First-principles data

optB88-vdW gives tetragonal VNbO4 [No. 119] an electronic DOS in a window of about ±0.4 eV centered on the Fermi energy of 0.529 states/eV per atom, a spin polarization near EF of 89.36 % and a largest local magnetic moment (spin contribution) of 1.697 μB.
r2SCAN+SOC predicts that a neutral aluminum-on-silver antisite (5-fold site) in tetragonal Sr2AuAg3Al4 [No. 115] (30 atoms per supercell) has an electronic DOS in a window of about ±0.4 eV centered on the Fermi energy of 0.423 states/eV per atom.